Simulation summary

| Crystal | Space group | Case | Theory | Result |
|---|---|---|---|---|
| TaNbO5 | #25 | -3% [001] uniaxial strain | PBE | hole mass (harmonic mean over directions) 1.956 m_e; energy relative to the unstrained cell 13.29 meV/atom; uniaxial stress, positive in tension -11.31 GPa |
| VWSe4 | #187 | - | vdW-DF2 | magnetic moment 0.16 μB per atom |